Calculated properties

organosilicate glass (SiCOH) with two methyl groups to three Si (modelled as Si27C18O45H54), reaction Si-O + HBr → Si-Br + H-O of one molecule with one Si-O bond, at one 1.62 Å bond picked as typical, with the attacked Si bonded to 3 O and 1 C, and the leaving O to 2 Si at an angle of 150° to the bond, with the molecule beside it, before it reacts by r2SCAN+rVV10 (remark: the glass is a bond-switching model) → Bader effective charge of the Si being attacked 3.15 e, Bader charge on the leaving O atom -1.64 e, Bader effective charge of the Br atom originating from the molecule -0.12 e, transferred-H Bader charge 0.14 e
hydrogenated amorphous silicon carbonitride (a-SiCN:H, 39 at.% H, Si36N22C28H54 cell), reaction Si-N + HF → Si-F + H-N of one molecule with one Si-N bond, at one 1.76 Å bond picked for a low transition state, with the attacked Si bonded to 1 H, 1 N and 2 C, and the leaving N to 3 Si at angles of 106° and 117° to the bond, in the product by r2SCAN+rVV10 (remark: the glass is a bond-switching model) → Bader effective charge of the Si being attacked 2.87 e, Bader charge on the leaving N atom -1.96 e, Bader effective charge of the F atom originating from the molecule -0.87 e, transferred-H Bader charge 0.42 e